{"formula": "HfO2", "case": "(100) film, about 9 Å thick, with Sn for the outermost Hf", "xc": "PBEsol", "E_vac − E_VBM [eV]": 5.54}
{"formula": "ordered In0.5Ga0.5Se", "sg": "R3m, #160", "case": "2D slab, 1 layer", "xc": "HSE06@PBE", "remark": "doubtful", "E_vac − E_VBM [eV]": 6.49}